Calculated properties

crystal	symmetry	case	theory	remark	result
bare Mo(110)	-	ordered monolayer of the alcohol C18H38O (R-OH → RO* + ½ H2, R = octadecyl), 4.77 molecules per nm², 1 per cell	rev-vdW-DF2	not checked against measurements	ΔE<sub>rxn</sub> per molecule (vs uncoated surface + gas, negative if favourable) -3.11 eV; area-normalised energy of reaction between the uncoated substrate and the vapour (negative when exothermic) -14.8 eV/nm²; bare-surface work function Φ<sub>0</sub> 4.82 eV
amorphous InGaZnO4 of low density (4.75 g/cm³)	-	Ga atom (neighbours O at 1.77, 1.82, 1.85 and 1.88 Å; nearest metal In at 3.03 Å), defect-free, quenched sample 7	HSE06 ΔSCF on r2SCAN geometries	not checked against measurements; a learned potential made the glass	Ga 2p core-level shift (CLS) from the mean Ga binding energy in the pristine film -0.69 eV
a-Al<sub>2</sub>O<sub>3</sub> between two TiN(001) contacts (5.2 extra O/nm²)	-	Ti atom (bonded to 5 N at 2.05 to 2.16 Å; 2.2 Å from the defect's centre; 4.3 Å into the electrode from the electrode's outer plane) at an N vacancy (4.3 Å into the electrode from the electrode's outer plane) in a stack	PBEsol ΔSCF on r2SCAN geometries	atoms' shifts narrowly missed their lab check; one small model of the interface; the stack has a lower, rebuilt form	Ti 2p3/2 CEBE (zero at E<sub>F</sub>, scale calibrated to one measured line) 455.20 eV; Ti 2p core-level shift relative to the mean binding energy inside the defect-free electrode -0.29 eV; ΔE<sub>init</sub>(Ti 2p) relative to the mean binding energy inside the electrode of the defect-free cell -0.33 eV; final-state contribution to the Ti 2p core-level shift relative to the mean line inside the electrode without the defect 0.04 eV
a-Si<sub>3</sub>N<sub>4</sub> with 4.3 NH<sub>2</sub> sites and 4.3 NH sites per nm² of surface	-	O atom (in CO2; bonded to C; accepting 2 H bonds from N) of reacted CO2 (turned into CH2NO2 (with NH2 from the slab, on Si)), areal coverage of 0.86 per square nanometer	PBEsol ΔSCF on r2SCAN+rVV10 geometries	not checked against measurements; one small patch, and a learned potential made the glass; the surface is metastable, as it has a lower form; other products may be lower	E<sub>B</sub>(O 1s) − E<sub>B</sub>(O 1s, O bonded to C in CO<sub>2</sub> gas) -5.16 eV
Si	Fd-3m, #227	Fe in an interstitial site at the intrinsic (111) stacking fault, charge state 0	HSE06 on r2SCAN geometries	not checked against measurements	segregation energy at the lowest-energy site in the fault (negative = bound) 0.100 eV
low quartz (O<sub>2</sub>Si)	-	C<sub>Si</sub>–H<sub>i</sub> center, charge +1, C1 symmetry, local vibrational mode: the highest of 6, mainly a stretch of O-H	PBEsol at r2SCAN's lattice	-	vibrational frequency in the harmonic approximation 3506 cm⁻¹
HfO<sub>2</sub> (amorphous)	-	one H2O molecule, lowest-energy solute site in one amorphous cell, centred 2.45 Å from the nearest atom of the solute-free host, minimum solute–host separation r(H–O) = 1.56 Å	r2SCAN+rVV10	not checked against measurements; a learned potential made the glass; for the intact gas, which may also react with the glass	solution energy E<sub>sol</sub> (gas-phase reference, negative = bound) -1.33 eV; zero-point vibrational energy (ZPVE) correction to the solution energy 0.13 eV
an O vacancy in amorphous In2O3	-	180-atom sample no. 5	HISS + transition-state theory with r2SCAN prefactors	a learned potential made the glass; not checked against measurements	common logarithm of the defect's diffusion coefficient in cm² s⁻¹, charge state +2, 100 °C -18.4; common logarithm of the defect's diffusion coefficient in cm² s⁻¹, charge state +2, 200 °C -14.6; common logarithm of the defect's diffusion coefficient in cm² s⁻¹, charge state +2, 300 °C -12.2; common logarithm of the defect's diffusion coefficient in cm² s⁻¹, charge state +2, 400 °C -10.5
the second intermediate in the aqueous cleavage of the Si-N bond of Si(NH2)3-NHSi(OH)3 (a cluster model of silicon nitride) by OH⁻	-	3 further explicit waters, etchant at 1 mol/L, associative path; at this point: adduct	ωB97M-V/SMD//B3LYP-D4	-	WBI of the Si–N bond to the leaving group 0.75; IAO charge on the central Si atom 1.73 e; IAO charge on the leaving N -1.21 e; Wiberg index of the Si–O bond just formed 0.60
w-CoO(0001) with a bridging OH density of 5.7 × 10¹⁴ cm⁻² (Co native oxide model)	-	reaction EtOH → OEt* + H* (by O-H scission; EtOH = ethanol), supercell area of 1.40 nm²	rev-vdW-DF2//r2SCAN+rVV10	not checked against measurements; this method nearly closes the oxide's gap	ΔE<sub>rxn</sub> (separated reactants → adsorbed products) -1.27 eV
interstitial B at the Σ5 (310)[001] symmetric tilt grain boundary in θ-CuAl2	-	one solute atom per 0.91 nm²	r²SCAN	not checked against measurements	E<sub>seg</sub> at the most stable site, relative to a bulk CuAl<sub>2</sub> interstitial site (negative = bound) -0.31 eV
Si nitride Si-N scission by H<sub>2</sub>SO<sub>4</sub> (Si(NH<sub>2</sub>)<sub>2</sub>(OH)-NHSiH<sub>3</sub> cluster, aqueous phase)	-	3 extra explicit H2O, [preassociated etchant] = 1 M, associative mechanism	ωB97M-V/SMD//B3LYP-D4	this method missed its lab check	Gibbs free energy of the reactant complex relative to the separated reactants at 25 °C -26.9 kJ mol⁻¹; Gibbs energy of activation for TS1 measured from the separated reactants (Si-O formation and H transfer, 25 °C) -17.7 kJ mol⁻¹; free energy of intermediate 1 (adduct) at 25 °C with respect to the separated reactants -79.6 kJ mol⁻¹; Gibbs free energy change ΔG on going from the separated reactants to the second TS (Si–O bond formation) at 25 °C -53.7 kJ mol⁻¹; Gibbs free energy of the second intermediate (adduct) relative to the separated reactants at 25 °C -68.4 kJ mol⁻¹; free energy of the third transition state (Si-O bond breaking with hydrogen transfer) with respect to the isolated reactants at 25 °C -57.1 kJ mol⁻¹
gas-phase formation of Co(CH<sub>3</sub>O)(CO)<sub>3</sub> and CH<sub>3</sub>CHCH<sub>2</sub> from Co(CH<sub>2</sub>CHCH<sub>2</sub>)(CO)<sub>3</sub> and CH<sub>3</sub>OH by protonolysis	-	-	ωB97X-D3(BJ)	-	r(Co–O) for the bond formed in the first product 1.79 Å; BO_Mayer(Co–O) of the new bond in product 1 0.85; q_Co (Hirshfeld, product 1) 0.11 e; r(H–C) for the bond formed in the second product 1.10 Å; second-product Mayer bond order for the newly created H–C bond 0.96
Cl adsorbed on Al-terminated RuAl(100)	-	Cl at its most stable site, 1.4 atoms/nm²	BEEF-vdW on rescaled rev-vdW-DF2 geometries	the same calculation in rev-vdW-DF2 missed its lab check on pure metals	adsorption energy (Cl taken from gaseous HCl minus ½ H2, negative if exothermic) -1.99 eV
elementary step *NH → *H + *N on Rh(111)	-	-	harmonic transition-state theory on rev-vdW-DF2	this method missed its lab check on barriers	decadic logarithm of the forward rate coefficient in s⁻¹ at 200 °C 2.4; decadic logarithm of the forward rate coefficient in s⁻¹ at 300 °C 4.3; decadic logarithm of the forward rate coefficient in s⁻¹ at 400 °C 5.7; log10 of the reverse rate constant in s⁻¹ at 300 °C, per site at unit coverages 3.9
a-Al<sub>2</sub>O<sub>3</sub> (7.2 OH/nm²)	-	O atom (bonded to S, and to Al of the surface) of intact adsorbed MeSO3H, areal coverage of 0.90 per square nanometer	PBEsol ΔSCF on r2SCAN+rVV10 geometries	not checked against measurements; one small patch, and a learned potential made the glass; the surface is metastable, as it has a lower form; at best metastable, as a reacted form is lower	O 1s BE shift (ref. S-bonded O in MeSO3H gas) -0.37 eV
gas-phase dissociative electron attachment e⁻ + InMe(NMe2)2 → InMe(NMe2)⁻ + NMe2	-	-	B2GP-PLYP-D3(BJ)//ωB97X-D3(BJ)	not checked against measurements	thermochemical onset at 0 K 0.90 eV
Al(111) at a terrace loading of 8.2 F/nm²	-	etch step *AlF + *F → AlF2(g) (the Al is an adatom, and takes F from the terrace), cell area 1.10 nm²	r2SCAN+rVV10	not checked against measurements; other bonds change too; the open-shell product is less sure	effective barrier including desorption, defined as the largest rise from any state to a later state 2.75 eV
amorphous 1:4:1 indium-gallium-zinc oxide	-	Ga atom (bonded to 4 O; 3.83 Å from the defect) at interstitial H (charge +1; as a hydroxyl; nearest metals Ga at 2.5 Å, Ga at 2.5 Å, Ga at 2.7 Å, Ga at 2.7 Å and Ga at 2.8 Å)	HSE06 on r2SCAN geometries	such values missed their lab check; a learned potential made the glass	nuclear quadrupole coupling constant C_Q of ⁷¹Ga 8.8 MHz
CuAl	C2/m	(201) surface, outer planes as cut: Al/Al/AlCu/Cu3 at depths of 0.0/0.7/0.8/1.5 Å, axes: 12.1 × 4.1 × 6.9 Å	optB88-vdW//rev-vdW-DF2	not checked against measurements	surface energy per unit area (at mid-range chemical potentials) 1.4 J m⁻²
CsCl-type CdLu	Pm-3m, #221	structure optimized with r2SCAN	r²SCAN	-	Sharvin conductance per unit area through the (001) plane 0.553 ×10¹⁵ S/m²; Sharvin conductance per unit area through the (110) plane 0.637 ×10¹⁵ S/m²; Sharvin conductance per unit area through the (111) plane 0.663 ×10¹⁵ S/m²
rock-salt AlN with 18.8% Ge substitution and 6.25% compensating cation vacancies (both per cation site)	-	stress-free, Al<sub>36</sub>Ge<sub>9</sub>N<sub>48</sub> SQS supercell, one configuration	GGA-PBEsol	the same calculation in r2SCAN+rVV10 missed its lab check	relative energy (wurtzite phase = 0) 270.1 meV per formula unit
single B atom adsorbed on Ag(111)	-	-	r2SCAN+rVV10	-	shortest interatomic distance to Ag at the top of the lowest hopping barrier 2.04 Å; adatom z coordinate at the saddle point of the easiest hop, with the clean surface's topmost atom at z = 0 1.00 Å; atoms-in-molecules (AIM) charge at the saddle point of the minimum-barrier hop 0.06 e; absolute Hirshfeld spin moment of the adatom at the saddle point of the easiest hop 0.00 Bohr magnetons
a 3-atom Ag cluster on TiN(111), with a full layer of O in the places of the next N	-	unreacted with the surface	r2SCAN+rVV10	this method missed its lab check; an idealized termination	energy of the heaped or upright form less the flat-lying form -0.28 eV